DFT results

1. Al4B3P7 in Cm, (001) in-plane biaxial strain of +0.5%: DFT (PBE) (remark: doubtful) directionally averaged hole effective mass (harmonic mean) 0.350 m_0
2. AlGa4InN6 in P3m1: r2SCAN meta-GGA directionally averaged hole effective mass (harmonic mean) 0.649 m_0
3. ScGaN2 in R-3m, +0.75% uniaxial strain along [0001]: DFT (PBE) directionally averaged hole effective mass (harmonic mean) 0.643 m_0, strain-induced change in total energy 0.659 meV/atom, uniaxial stress (+ tensile, − compressive) 2.810 GPa
4. Cu2Cd3P10 in R3m, +1% uniaxial strain along [1-100]: DFT (PBE) (remark: doubtful) directionally averaged hole effective mass (harmonic mean) 0.465 m_0
5. HO2Sc in Cmc21, under 4 GPa: r2SCAN+D3(BJ) (remark: doubtful) directionally averaged hole effective mass (harmonic mean) 1.044 m_0
6. AlBiO2Te in I4mm: r2SCAN meta-GGA directionally averaged hole effective mass (harmonic mean) 0.261 m_0
7. O2SnZn in P4mm, under 1.5 GPa: optB88-vdW+U (remark: doubtful) directionally averaged hole effective mass (harmonic mean) 1.060 m_0
8. GeO7SiY2 in Cm, -1.5% strain applied along the [001] axis: DFT (PBE) (remark: doubtful) directionally averaged hole effective mass (harmonic mean) 2.885 m_0
9. Bi2GaSbTe6, sheet, on the lattice of Bi2InSbTe6: DFT (PBEsol) directionally averaged hole effective mass (harmonic mean) 0.771 m_0
10. O2Si in P6222, +3% strain applied along the [0001] axis: DFT (PBEsol) (remark: doubtful) directionally averaged hole effective mass (harmonic mean) 2.232 m_0
11. CdMgO4Zn2 in Cm: DFT (PBEsol) directionally averaged hole effective mass (harmonic mean) 0.501 m_0
12. AlTaO4 in Cmc21, +1.5% biaxial strain in the (001) plane: r2SCAN meta-GGA (remark: doubtful) directionally averaged hole effective mass (harmonic mean) 1.235 m_0
13. HfO6Sr2Zr in P4/mmm, under 10 GPa: DFT (PBEsol) (remark: doubtful) directionally averaged hole effective mass (harmonic mean) 1.174 m_0
14. AlIn3O6 in R3: DFT (PBE) (remark: doubtful) directionally averaged hole effective mass (harmonic mean) 1.742 m_0
15. TeZn in P63mc: revPBE+D3 directionally averaged hole effective mass (harmonic mean) 0.240 m_0; vs expt.: TeZn (phase not stated): hole mass 0.6 m_e (weighted average)
16. H2O in P42nm, +2.4% strain applied along the [001] axis: r2SCAN+D3(BJ) directionally averaged hole effective mass (harmonic mean) 2.290 m_0, strain-induced change in total energy 0.149 meV/atom, uniaxial stress (+ tensile, − compressive) 0.553 GPa
17. In2Ga2S3Se in Pm: PBE+D3(BJ) (remark: doubtful) directionally averaged hole effective mass (harmonic mean) 0.534 m_0
18. BrClCsIPb in Pmmm, shear strain of +3% between the [010] and [100] directions: DFT (PBE) directionally averaged hole effective mass (harmonic mean) 0.184 m_0, strain-induced change in total energy 0.769 meV/atom, shear stress 0.184 GPa
19. GeSSe in P3m1: r2SCAN+rVV10 (remark: doubtful) directionally averaged hole effective mass (harmonic mean) 0.524 m_0
20. LaO6Sc2Y in Cm, +1.5% strain applied along the [100] axis: DFT (PBEsol) (remark: doubtful) directionally averaged hole effective mass (harmonic mean) 1.705 m_0
21. BLiO2 in P21/c, -1.5% biaxial (001) strain at constant perpendicular cell length: r2SCAN meta-GGA directionally averaged hole effective mass (harmonic mean) 2.114 m_0
22. C5Si4Ti in P3m1: GFN1-xTB (tight binding) directionally averaged hole effective mass (harmonic mean) 1.238 m_0
23. AlCu2GaO4 in P-3m1: WC (remark: doubtful) directionally averaged hole effective mass (harmonic mean) 8.021 m_0
24. HfO6Pb2Ti in P4/mmm: DFT (PBEsol) (remark: doubtful: the differences between the cells may be largely numerical noise or rounding) directionally averaged hole effective mass (harmonic mean) 0.425 m_0
25. CdMg2O5Zn2 in R3m, +2% strain applied along the [11-20] axis: DFT (PBE) directionally averaged hole effective mass (harmonic mean) 0.927 m_0, strain-induced change in total energy 1.425 meV/atom, uniaxial stress (+ tensile, − compressive) 1.892 GPa
26. HfO6PbSrZr in I-4: DFT (PBEsol) (remark: doubtful) directionally averaged hole effective mass (harmonic mean) 1.661 m_0
27. Hf4Mg3O12Sn in Im-3: DFT (PBEsol) (remark: doubtful) directionally averaged hole effective mass (harmonic mean) 9.335 m_0
28. GeO6Zr2 in C222: vdW-DF-C09 (remark: doubtful) directionally averaged hole effective mass (harmonic mean) 3.485 m_0
29. LaNaO6Sn2 in I-42m: mBJ (remark: doubtful) directionally averaged hole effective mass (harmonic mean) 2.304 m_0
30. Ruddlesden–Popper Li2Nb2O7Sr in I4/mmm, (001) in-plane biaxial strain of +3%: DFT (PBEsol) (remark: doubtful: the differences between the cells may be largely numerical noise or rounding) directionally averaged hole effective mass (harmonic mean) 1.775 m_0
31. 21R-CSi, (10-10) in-plane biaxial strain of +1.6%: WC directionally averaged hole effective mass (harmonic mean) 0.646 m_0; vs expt.: unstrained CSi (4H, P63mc): hole mass 1 m_e (density-of-states)
32. InVO4 in I41/a: DFT (PBEsol) (remark: doubtful) directionally averaged hole effective mass (harmonic mean) 1.852 m_0